DFT results

Sr2MgBiP (space group Cmc21)
functional: PET-OMat-S (machine-learned potential)
mean atomic volume: 31.5 Å3/atom

Ag₄Sb₃AsSe₄ (space group Pm, #6)
functional: DFT-LDA
remark: doubtful: it includes the strain energy of another functional's geometry
heat of formation: 0.06 eV/atom

Sc₅PdGa₄ (space group P4/mmm, #123), (110) facet, d_slab = 4.7 Å
functional: WC
work function Φ: 3.40 eV

Y₃IrO (space group Cmcm, #63), (100) facet, d_slab = 5.5 Å
functional: r2SCAN meta-GGA
mean distance to the closest neighbouring atom: 2.473 Å
separation of the film's two opposite outermost atomic planes: 3.763 Å
shortest interatomic contact: 2.279 Å

Hf5Ta2C7 (space group P-1), neutral Hf-on-Ta antisite, 28-atom cell
functional: HSE06 hybrid DFT
density of states within about 0.4 eV of the Fermi energy: 0.140 states/eV per atom

Mg₃HgZn₄Te₈ (space group P3m1, #156), neutral vacant zinc site (site 1 of 4), 48-site supercell
functional: r2SCAN+D4
remark: doubtful: the moment doesn't fit the electron count, so bands are partly filled on this k-mesh
total magnetization of the cell: 1.333 μB
maximum spin magnetic moment on a single atom: 0.175 μB

BaSr₂CaZr₂Ti₂O₁₂ (space group R3m, #160)
functional: SevenNet-l3i5 (machine-learned potential)
remark: doubtful: the cell and its end members may not have kept one structure
BaSr₃Zr₂Ti₂O₁₂–BaCa₃Zr₂Ti₂O₁₂ mixing energy (R3m endmembers as reference): -1.113 meV per atom

BaRhGe₃ (space group I4mm, #107), (100) facet, d_slab = 11.3 Å
functional: WC
density of states within about 0.2 eV of the Fermi energy: 0.491 states/eV per atom

Sc₄Pt₂CuZn (space group C2/m, #12)
functional: r2SCAN meta-GGA
mean atomic volume: 17.6 Å3/atom

anhydrous magnesium sulfate (MgSO₄) (space group Pmn2₁, #31), neutral vacant oxygen site (site 3 of 3), 24-atom cell, chemical potentials of the pure elements
functional: SevenNet-l3i5 (machine-learned potential)
defect formation energy: 3.18 eV

Mg₂MoPd₉ (space group P4/mmm, #123), cadmium substituting for magnesium, 1 out of 8
functional: r2SCAN meta-GGA
density of states within about 0.4 eV of the Fermi energy: 0.723 states/eV per atom

SrCa3Zn2 (space group P4mm), Al substituting for Zn (next to 4 Ca and 4 Sr), 1 in 8
functional: r2SCAN meta-GGA
substitutional energy: 0.11 eV

Ta₄IrCo (space group P4/mcc, #124), (101) facet, d_slab = 7.8 Å
functional: r2SCAN meta-GGA
surface energy γ: 2.82 J/m²

Rb₂AgAuH₆ (space group I4/mmm, #139), (100) facet, d_slab = 11.7 Å
functional: DFT (PBEsol)
EA: 2.32 eV

TiIrCuAl (space group F4̄3m, #216), platinum substituting for iridium, 1 out of 8
functional: AM05
density of states within about 0.4 eV of the Fermi energy: 0.631 states/eV per atom

KAlS₂ (space group C2, #5)
functional: rMS-RPBEl
calculated largest eigenvalue gap in the neighborhood of the Fermi level: 4.273 eV
calculated energy gap between occupied and unoccupied states: 4.273 eV

Sc2ZrAlC (space group P4/mmm), neutral Sc vacancy, 30-atom cell, from the pure elements
functional: HSE06 hybrid DFT
remark: doubtful: it includes the strain energy of another functional's geometry
defect formation energy: 3.74 eV

InGaSb2 (space group I-42d)
functional: DFT (PBEsol)
compression modulus: 47 GPa

lanthanum monoantimonide (LaSb) (space group P4/mmm, #123), (110) facet, d_slab = 8.8 Å
functional: r2SCAN+rVV10
calculated band gap Eg: 0.00 eV
experiment: bulk LaSb (NaCl type, Fm-3m): band gap = 0 eV (a metal, no gap)

RhPdZnAl (space group P4mm, #99), (110) facet, d_slab = 6.4 Å
functional: DFT-LDA
remark: doubtful: it includes the strain energy of another functional's geometry
surface energy γ: 1.87 J/m²

Y3ZnAl2 (space group P4/mmm), Ni substituting for Al, 1 in 8
functional: SevenNet-l3i5 (machine-learned potential)
substitutional energy: 0.27 eV

Cu₂HgSiS₃Te (space group Cm, #8), gallium substituting for silicon, 1 out of 4
functional: DFT-LDA
remark: doubtful: it includes the strain energy of another functional's geometry
substitutional energy: -0.11 eV

Cs4RuO4 (space group I4/m), (001) surface, 5.9 Å film
functional: HSEsol
remark: not the ground state
calculated band gap Eg: 2.02 eV

Pb₆STe₅ (space group P3̄m1, #164), (101̄0) facet, d_slab = 3.9 Å
functional: DFT (PBEsol)
EA: 4.17 eV